formula & symmetry & case & theory & remark & result \\
\hline
O₈Si₃Ti & Cmmm & - & PBEsol & - & ΔEf -2.82 eV atom⁻¹ \\
ScBiSe2Te & - & sheet & PBE & - & lowest zone-centre optic mode frequency (negative when imaginary) 48.19 cm⁻¹ \\
cubic potassium bismuthide & - & - & PBE & - & computed minimum direct band gap 0.177 eV \\
V6PtPd & P4/mmm & -1% biaxial strain in the (001) plane & MACE-MPA-0 (machine-learned potential) & - & strain-induced change in total energy 1.245 meV/atom; mean in-plane stress σ∥ (positive = tensile) -1.422 GPa \\
ordered Hf₀.₂₅Ti₀.₇₅O₂ & C222 & under an applied pressure of 16 GPa & r2SCAN & - & computed electronic band gap 2.57 eV \\
Fe₃Mn & P4/mmm & - & PBEsol & doubtful & total-energy difference E − E_Cmmm 4.52 meV/atom \\
ZnAl2Se4 & I-4 & -2% uniaxial strain along [001] & PBE & - & ⟨ε⊥⟩ 0.733 % \\
Ge₂SeSnTe₂ & P3m1 & (0001) plane strained biaxially by -0.75% & PET-OMAD-S (machine-learned potential) & - & strain-induced change in total energy 0.766 meV/atom; mean in-plane stress σ∥ (positive = tensile) -0.534 GPa \\